Computed values

At the r²SCAN level, CuPt3Y2 (P63/mmc, hexagonal) shows a formation energy of -1.04 eV per atom.